Calculated properties

| formula | space group | system | method | result |
|---|---|---|---|---|
| titanium | P63/mmc, no. 194 | Li hopping between interstitial positions | r2SCAN | Li magnetic moment at the saddle point 0.02 Bohr magnetons; relaxation volume at the saddle point 15.0 Å³; nearest lithium-titanium distance at the transition state 2.38 angstrom |
| zirconium | P63/mmc, no. 194 | Li_Zr defect | r2SCAN | magnetic moment on the Li atom 0 Bohr magnetons; relaxation volume -6.1 Å³; closest Li-Zr contact 3.16 angstrom |